## Rb₂AgVSe₄ (Fddd)
r²SCAN+rVV10 results
mass per unit volume: 4.43 g/cm3
energy relative to competing phases: 25 meV per atom
cohesive energy Ec: 3.56 eV per atom

## Cu₅Be₂I₉ (P1)
r²SCAN+rVV10 results
cell volume per atom: 28.2 A^3/atom

## TiFe5 (F-43m)
r²SCAN results
cell volume per atom: 12.7 A^3/atom

## LaNi₂Si₂ (I4/mmm)
r²SCAN results
cell volume per atom: 16.3 A^3/atom

## CsKP₃ (Fmmm)
LAK results
E_f: -0.61 eV per atom

## ThOs4B4 (P42/n)
r²SCAN results
cell volume per atom: 12.8 A^3/atom

## K₃As₇ (P2₁/m)
HSE06 results
theoretical Eg (direct): 1.88 eV

## Hf₂TaO₆Br (Cmcm)
HSE06 results
theoretical VBM–CBM gap: 2.59 eV